## GaInO4Zn (P2/m), S-on-O substitution, Ga and Zn ordered in rows, charge +3, spin 1/2, on the O site with 3 In and 1 Zn at a mean 2.12 Å, about C1 symmetry, nucleus: O with 2 Zn at 1.85 to 1.97 Å and 1 Ga at 1.86 Å, 3.37 Å from the atom with the most spin
HSE results
remark: this charge is never the stable one
principal ¹⁷O hyperfine value (smallest in size): -4.85 MHz
principal ¹⁷O hyperfine value (middle in size): -4.93 MHz
principal ¹⁷O hyperfine value (largest in size): -23.2 MHz
core-polarization part of the isotropic ¹⁷O hyperfine coupling: 5.06 MHz

## monoclinic HfO2 (P2_1/c), N-on-O substitution, charge 0, spin 1/2, on the O site with 3 Hf at a mean 2.08 Å, about C1 symmetry, nucleus: Hf with 6 O at 2.04 to 2.23 Å and 1 N at 2.10 Å, 2.1 Å from the atom with the most spin
HSE results
remark: this charge is never the stable one; the isotropic part lacks core polarization
isotropic ¹⁷⁷Hf hyperfine coupling a: -24.1 MHz
axial ¹⁷⁷Hf hyperfine coupling b (A∥ = a + 2b): 0.87 MHz

## the reaction Rh(cod)(Cp)* → Rh(cyclo[CCHCHCHCH])(cod)* + H* on Rh(111) precovered with 3.8 NH per nm², 1.57 nm² cell, cod: 1,5-cyclooctadiene
r2SCAN+rVV10//rev-vdW-DF2 results
remark: the same calculation in rev-vdW-DF2 missed its lab check on clean surfaces' barriers; any barrier to entering the layer is left out; the slab's lower magnetic state isn't used
energy of the transition state relative to the gas-phase reactant: -1.10 eV

## gaseous OsMe2, name: dimethylosmium
ωB97M-V//ωB97X-D3(BJ) results
remark: not checked against measurements
vertical ionization energy: 7.51 eV
adiabatic ionization energy: 7.49 eV
vertical electron affinity: 0.62 eV
adiabatic electron affinity: 1.15 eV
anion vertical detachment energy: 1.83 eV